r2SCAN+rVV10 predicts that Zn3MnS4 [P3m1] has a net moment of 0.00 μB per atom.
r2SCAN predicts that Ti5GeSi2 [I4/mcm] has a net moment of 0.00 μB per atom.